DFT results

Compound, Symmetry, Theory, Modulus of rigidity (G) [GPa], Young's modulus [GPa]
orthorhombic CrVO4, Cmcm, r2SCAN+U, 63, 159